At the MS1 level, neutral Ta on the Fe site (Ta_Fe) in FeVTa₆ (I4/mmm) (32-atom cell) shows a N(E) within ~0.4 eV of E_F of 1.075 states/eV per atom.